Computed values

formula & symmetry & case & theory & result \\
\hline
HfZrSi2O8 & I-4m2 & - & r²SCAN & volume 11 Å³/atom \\
KCuS & Pnma & conduction-band electrons & HSE06+SOC & highest power factor over relaxation time (300 K) 5.2 ×10¹⁰ W/(m K² s); highest power factor over relaxation time (600 K) 17 ×10¹⁰ W/(m K² s); highest power factor over relaxation time (900 K) 33 ×10¹⁰ W/(m K² s) \\